We ran DFT-PBEsol on the band of the O-H stretch of hydrogen-bonded OH bonded to Ge (the higher in wavenumber of 2 such; one mode per cell) at the reacting site before the step Ge-O-H* + Hf(NMe2)4 → Ge-O-Hf(NMe2)3* + HNMe2 (earlier: GeCl4 binds at O-H and loses Cl as HCl, then H2O replaces the grafted group's Cl with OH, releasing HCl (three times)) on α-cristobalite SiO2(101) surface with 4.9 single silanol groups per nm² (simulation cell of 1.6 nm²) (remark: such values missed their lab check in r2SCAN+rVV10) and found that its harmonic frequency is 3275 cm^-1.